First-principles data

short-circuited metal-insulator-metal stack (metal: Pt(111), insulator: wurtzite AlN(0001)), 8 cation planes thick, fcc Pt strained to fit the film, single domain, with 1/3 O added for each outermost cation at its top interface, polarized away from the top interface
functional: PBEsol on r²SCAN+rVV10 geometries
remark: the same calculation in HSE06 missed its lab check; an electrode reconstructed; an interface reacted
electron barrier height for polarization directed away from the interface: 2.83 eV
conduction-band offset from the electrode Fermi level (P toward the interface): 2.96 eV
p-type SBH (polarization away from the interface): 1.40 eV
hole SBH at the interface on the head side of the polarization vector: 1.26 eV